Simulation summary

formula  symmetry  system  theory  result
scandium niobate (ScNbO4)  Cmmm  -  GGA-PBE  density 4.635 g/cm³; mean distance to the nearest neighbour 2.004 Å; lattice constant a 6.693 Å; lattice constant b 6.906 Å; lattice constant c 3.129 Å; mean distance from the Sc site to its 6 nearest neighbours 2.115 Å
IrRu  P4/mmm  -  PW91  volume 14.1 Å³ per atom
CrCoCl6  -  two-dimensional structure, uniaxial strain εxx = +1%, x ∥ shortest lattice vector  LDA  electron affinity 5.47 eV
CuLi2F4  P21/c  -  r²SCAN+D3(BJ)  magnetic moment 0.14 μB per atom